Simulation summary

Ge–Si bond oxidation in Ge(SiH3)3-SiH3 (SiGe model cluster) by aqueous HO2⁻, stepwise oxidation mechanism, 3 additional explicit waters, etchant concentration 1 mol/L; ωB97M-V/SMD//B3LYP-D4 (remark: this method missed its lab check; the vibrations don't confirm a saddle); ΔG of TS1 for Si-O bond formation at 25 °C with respect to the separate reactants 33.8 kJ/mol
the aqueous cleavage of the Si-Ge bond of SiH2(GeH3)-GeH3 (a cluster model of SiGe) by OH⁻ with N(CH3)4⁺, 3 further explicit waters, etchant at 1 mol/L, its parts already together, associative path; ωB97M-V/C-PCM//B3LYP-D4 (remark: this method missed its lab check; a structure keeps a stray imaginary mode; the vibrations don't confirm a saddle); ΔG of TS1 for Si-O bond formation at 25 °C with respect to the separate reactants 38.3 kJ/mol
aqueous Si-O scission with F⁻ as the etching species (Si(OH)F2-OSiH3 cluster for SiO2), 3 extra explicit H2O, [etchant] = 1 M, associative pathway; r2SCAN-D4/SMD//B3LYP-D4 (remark: this method missed its lab check; no saddle was found, so a constrained structure stands in for it); ΔG of TS1 for Si-F bond formation at 25 °C with respect to the separate reactants 20.5 kJ/mol
cleavage of the Si–H bond in the silicon cluster model SiH(SiH3)2–H by NH3 in aqueous solution, direct mechanism with no adduct intermediate, 3 additional explicit waters, etchant concentration 1 mol/L; PBE0-D3(BJ)/SMD//B3LYP-D4 (remark: this method missed its lab check; no saddle was found, so a constrained structure stands in for it); G(TS1) − G(separated reactants) for Si-N formation and Si-H cleavage at 25 °C 155.5 kJ/mol
aqueous cleavage of the Sn-O bond of Sn(OH)3-OIn(OH)2(H2O) (a cluster model of an oxide of In, Ga, Zn or Sn, such as IGZO or ITO) by oxalic acid, 3 additional explicit H₂O, etchant at 1 mol L⁻¹, path starting with binding of the new group at the metal center; LC-ωPBE-D3(BJ)/SMD//B3LYP-D4 (remark: this method missed its lab check; the vibrations don't confirm a saddle; includes the metal's uptake of water; the metal may hold too few waters; forms with a further bridge, which can be much lower, were left out); ΔG of TS1 for Sn-O bond formation at 25 °C with respect to the separate reactants -13.9 kJ/mol
aqueous cleavage of the Si-O bond of Si(CH3)3-OSi(OH)3 (a cluster model of a silylated oxide or low-k film) by HO2⁻ (keeping its O-O bond), 3 extra explicit H2O, [etchant] = 1 M, associative pathway; LC-ωPBE-D3(BJ)/SMD//B3LYP-D4 (remark: this method missed its lab check; in ωB97M-V/SMD it lies below a neighboring minimum, so is no barrier from that side); ΔG of TS1 for Si-O bond formation at 25 °C with respect to the separate reactants 56.6 kJ/mol
breaking of the Si–O bond by aqueous H3PO4 in a Si(NHSiH3)(OSiH3)(OH)-OSiH3 cluster representing silicon oxynitride, 3 extra explicit H2O, [etchant] = 1 M, associative pathway; PBE0-D3(BJ)/SMD//B3LYP-D4 (remark: this method missed its lab check; no saddle was found, so a constrained structure stands in for it); ΔG of TS1 for Si-O bond formation at 25 °C with respect to the separate reactants 49.6 kJ/mol
aqueous-phase oxidation of SiH3-GeH3 (a model cluster for SiGe) with H2O2 at the Si-Ge bond, stepwise oxidation mechanism, 3 additional explicit waters, etchant concentration 1 mol/L; ωB97M-V/SMD//B3LYP-D4 (remark: this method missed its lab check; in ωB97M-V/SMD it lies below a neighboring minimum, so is no barrier from that side); free energy of activation from the separated reactants to the first transition state at 25 °C (Si–O bond formation with 2 hydrogen transfers) 101.7 kJ/mol
aqueous oxidation of the Si-H bond of SiH-H on an edge of a ten-atom cage cut from silicon and capped with H, as on a (100) face (a cluster model of silicon) by H2O2, stepwise oxidation mechanism, 3 additional explicit waters, etchant concentration 1 mol/L; LC-ωPBE-D3(BJ)/SMD//B3LYP-D4 (remark: this method missed its lab check; in ωB97M-V/SMD it lies below a neighboring minimum, so is no barrier from that side); free energy of activation from the separated reactants to the first transition state at 25 °C (Si–O bond formation with 2 hydrogen transfers) 106.1 kJ/mol
aqueous cleavage of the Si-Ge bond of Si(OSiH3)3-GeH3 (a cluster model of SiGe under its native oxide) by F⁻, 3 extra explicit H2O, [etchant] = 1 M, associative pathway; PBE0-D3(BJ)/SMD//B3LYP-D4 (remark: this method missed its lab check; in ωB97M-V/SMD it lies below a neighboring minimum, so is no barrier from that side); ΔG of TS1 for Si-F bond formation at 25 °C with respect to the separate reactants 49.1 kJ/mol
the aqueous cleavage of the Si-O bond of SiF2-O in the ring SiF2O(SiH2O)2 (a cluster model of strained SiO2) by H3PO4, 3 further explicit waters, etchant at 1 mol/L, associative path; ωB97M-V/SMD//B3LYP-D4 (remark: this method missed its lab check; in ωB97M-V/SMD it lies below a neighboring minimum, so is no barrier from that side); ΔG of TS1 for Si-O bond formation at 25 °C with respect to the separate reactants 31.2 kJ/mol
the aqueous oxidation of the Ga-P bond of Ga(OH)2(H2O)-PH2 (a cluster model of GaP) by Cl2, 3 further explicit waters, etchant at 1 mol/L, multistep oxidation; ωB97M-V/C-PCM//B3LYP-D4 (remark: this method missed its lab check; no saddle was found, so a constrained structure stands in for it; includes the metal's uptake of water; the metal may hold too few waters); Gibbs energy of the first transition state relative to the separated reactants (P-Cl forms and Cl-Cl breaks, 25 °C) 0.7 kJ/mol; Gibbs free energy change ΔG on going from the separated reactants to the second TS (P–Cl bond formation) at 25 °C -203.7 kJ/mol
Ge-H oxidation of Ge(GeH3)2F-H (Ge cluster model) by CH3COOOH(aq), stepwise oxidation mechanism, 3 additional explicit waters, etchant concentration 1 mol/L; ωB97M-V/SMD//B3LYP-D4 (remark: this method missed its lab check; no saddle was found, so a constrained structure stands in for it); ΔG of TS1 for Ge-O bond formation at 25 °C with respect to the separate reactants 29.0 kJ/mol
the aqueous oxidation of the Ge-H bond of GeH(SiH3)F-H (a cluster model of SiGe) by peracetic acid, 3 further explicit waters, etchant at 1 mol/L, multistep oxidation; PBE0-D3(BJ)/SMD//B3LYP-D4 (remark: this method missed its lab check; no saddle was found, so a constrained structure stands in for it); ΔG of TS1 for Ge-O bond formation at 25 °C with respect to the separate reactants 27.0 kJ/mol
Si(SiH3)3-SiH3 + HO2⁻ reaction in water (Si–Si bond oxidation, silicon cluster model), stepwise oxidation mechanism, 3 additional explicit waters, etchant concentration 1 mol/L; r2SCAN-D4/SMD//B3LYP-D4 (remark: this method missed its lab check); ΔG of TS1 for Si-O bond formation at 25 °C with respect to the separate reactants 35.4 kJ/mol; IM1 Gibbs energy minus the sum of the isolated reactant Gibbs energies (bond unbroken, T = 25 °C) 20.5 kJ/mol; ΔG_TS2 (Si-Si breaking, T = 25 °C, relative to the free reactants) 34.7 kJ/mol; G_IM2 − ΣG(isolated reactants) at 25 °C (bond-cleaved intermediate with the vacated site unoccupied) 18.0 kJ/mol; Gibbs energy of the third transition state relative to the separated reactants (Si-O forms, O-O breaks and H transfer, 25 °C) 40.6 kJ/mol; G(product complex) − G(separated reactants) at 25 °C -465.3 kJ/mol
oxidation by aqueous HOCl of the Si–Si bond in silicon modeled as a Si(SiH3)F2–SiH3 cluster, stepwise oxidation mechanism, 3 additional explicit waters, etchant concentration 1 mol/L; ωB97M-V/C-PCM//B3LYP-D4 (remark: this method missed its lab check; in ωB97M-V/SMD it lies below a neighboring minimum, so is no barrier from that side); free energy of TS1 (Si–O formation with H transfer) relative to the isolated reactants at 25 °C 35.9 kJ/mol